Calculated properties

[MACE-MPA-0 (machine-learned potential)] Cr5Te4 [I4/m]: bulk modulus = 47 GPa
[DFT (r2SCAN)] OsSbP [Pmn21]: bulk modulus = 174 GPa
[DFT (r2SCAN)] SnFeBiSrO6 [R3], at the lattice parameters of SrBiFeTiO6: bulk modulus = 177 GPa
[EAM (force field)] Al3Cu3Co [R3m] (remark: doubtful: it relaxed to a cell whose proportions differ from the given one's by over 8%): bulk modulus = 90 GPa
[DFT-PBEsol] Zn2BeMgSe4 [I-42m]: bulk modulus = 63 GPa
[DFT (r2SCAN)] AgPdRhZr [Pmmm]: bulk modulus = 178 GPa
[rVV10] Fe4WV5 [P4/mmm]: bulk modulus = 210 GPa
[SevenNet-l3i5 (machine-learned potential)] PtZr6Se2 [P-62m]: bulk modulus = 122 GPa
[MACE-MPA-0 (machine-learned potential)] HfTi3C3 [Cmcm]: bulk modulus = 212 GPa
[PET-MAD-S 1.6+D3(BJ) (machine-learned potential)] ordered Cs1.5K0.5PdH2 [Amm2]: bulk modulus = 16 GPa
[DFT-PBEsol] Cs3SF [Pm-3m]: bulk modulus = 21 GPa
[EAM (force field)] Ni4Pt3Co [Imm2]: bulk modulus = 205 GPa
[PET-OMAD-S (machine-learned potential)] Mo5NbTi2 [P42/mmc]: bulk modulus = 195 GPa
[MACE-MPA-0 (machine-learned potential)] AlGaBP3 [Imm2]: bulk modulus = 87 GPa
[DFT-PBEsol] AgCaAs [P-6m2]: bulk modulus = 60 GPa
[DFT-PBEsol] InCoHf2 [P4/mmm]: bulk modulus = 124 GPa
[DFT (r2SCAN)] Co2MnGa [P4/mmm], started as P4/mmm (form 1): bulk modulus = 160 GPa
[MACE-MPA-0 (machine-learned potential)] CdNiMg2 [Fm-3m], at the lattice parameters of Mg2NiCu: bulk modulus = 126 GPa
[MACE-MPA-0 (machine-learned potential)] BaScTi2O6 [P4/mmm]: bulk modulus = 177 GPa
[DFT (r2SCAN)] ordered Mg0.25Zn0.75Se [P-4m2]: bulk modulus = 61 GPa
[MACE-MPA-0 (machine-learned potential)] Cu2Ni7 [P-62m]: bulk modulus = 176 GPa
[DFT-PBEsol] IrFeSc2 [P4/mmm]: bulk modulus = 147 GPa
[PET-OMat-S (machine-learned potential)] Sn2Si5 [R3m]: bulk modulus = 65 GPa
[DFT-PBEsol] PbMo3Nb3Ge [R3]: bulk modulus = 210 GPa
[MACE-MPA-0+D3(BJ) (machine-learned potential)] AgH2OCl [Pmma]: bulk modulus = 35 GPa
[SevenNet-l3i5 (machine-learned potential)] Pt8Pb [I4/mmm]: bulk modulus = 195 GPa
[DFT-PBEsol] Pt6Eu2Si [C2/m]: bulk modulus = 168 GPa
[DFT-PBEsol] ordered V2CSn0.5Ge0.5 [P-6m2]: bulk modulus = 185 GPa
[DFT (LDA)] PS2 [P-3m1], at the lattice parameters of AsS2: bulk modulus = 33 GPa
[DFT (r2SCAN)] Ir2RhCo4Ni [P4/mmm] (remark: doubtful): bulk modulus = 231 GPa
[PET-MAD-S 1.6 (machine-learned potential)] BiSbTe [Pnma]: bulk modulus = 22 GPa
[MACE-MPA-0 (machine-learned potential)] PtCo4W [F-43m]: bulk modulus = 266 GPa